formula & space group & case & method & magnetic moment per atom [Bohr magnetons per atom] \\
\hline
Fe$_{6}$CN$_{2}$ & P-31m & external pressure of 5 GPa & DFT-PBEsol & 0.90 \\